Calculated properties

r2SCAN+rVV10 run on adsorbate-free Mo(110), surface Mo atom (bonded to 10 Mo, and to 2 C of the adsorbate; level with the adsorbate-free surface's top heavy atom) beside the adsorbed product of the step W(CO)6 → W(CO)5* + CO*, surface coverage 0.89 nm⁻² (remark: the product may have lower forms) finished: minimum bond distance r_min(Mo–Mo) = 2.65 Å, longest Mo–Mo bond length = 3.34 Å, closest Mo–C contact distance to the adsorbate = 2.10 Å, d_max(Mo–C_ads) = 2.37 Å